Computed values

Q: What does r²SCAN on r²SCAN+rVV10 geometries give for a surface Hf atom (bonded to 4 O and 2 F, and to Cl of the adsorbate; 1.0 Å below the adsorbate-free surface's top heavy atom) beside intact adsorbed BCl3 on fluorine-terminated m-HfO2(001) with a bridging F density of 7.6 nm⁻² (coverage 0.95 per nm²) (remark: one of several forms of this termination; the surface is metastable, as it has a lower form; partly dissociated, with a bond stretched by over 18%)?
A: The ground-state partial charge on Hf from Bader analysis is 2.67 e and the net Bader charge of the core-ionized hafnium atom, core-hole charge included is 2.80 e.